DFT results

Within r2SCAN meta-GGA, one impact of a neutral 25 eV Ar atom on fully CH3-terminated Si(111) surface (incident along the normal, on a line that passes 1.03 Å from H 2.3 Å above the top and 1.30 Å from H 2.3 Å above the top, slab at 0 K) (remark: not checked against measurements; a longer run might end differently; one trajectory, not a mean) is found to have a permanent energy change from the Ar impact (relaxed slab with the Ar and any ejected species at rest, vs. untouched slab and free projectile) of 6.79 eV.